## EuMoC₄ (europium molybdenum carbide) (space group Pbam)
PBE+U results
atomic volume: 12.2 Å³ per atom